{"compound": "amorphous phase of In-Ga-Zn-O with 1:4:1 cation stoichiometry", "system": "O atom (neighbours Ga at 1.86 Å (which has 4 O), Ga at 1.91 Å (5 O), In at 2.17 Å (5 O)), melt-quench model no. 3, without defects, 1 eV smearing, energy calibration from the experimental ZnO peak position", "method": "r2SCAN with a full core hole", "remark": "not checked against measurements; a learned potential made the glass", "O K-edge XAS peak cross-section (1st of 3 peaks) [Mb]": 0.89, "X-ray absorption cross-section σ at the 2nd of 3 O K-edge peaks [Mb]": 0.81, "O K-edge NEXAFS cross section at the 3rd of 3 maxima [Mb]": 0.42}
{"compound": "amorphous phase of In-Ga-Zn-O with 1:1:4 cation stoichiometry", "system": "O atom (neighbours Ga at 1.87 Å (which has 4 O), Zn at 1.94 Å (4 O), In at 2.13 Å (5 O); 2.86 Å from the defect) at an O vacancy (charge +2; the missing O was bonded to 1 In and 2 Zn; nearest metals Zn at 1.9 Å, Zn at 2.2 Å, Zn at 2.6 Å, In at 3.0 Å and In at 3.4 Å), convolved with a 1 eV broadening function, energies calibrated on the observed peak of ZnO", "method": "r2SCAN with half a core hole", "remark": "not checked against measurements; a learned potential made the glass", "O K-edge XAS peak cross-section (1st of 3 peaks) [Mb]": 1.07, "X-ray absorption cross-section σ at the 2nd of 3 O K-edge peaks [Mb]": 0.99, "O K-edge NEXAFS cross section at the 3rd of 3 maxima [Mb]": 0.57}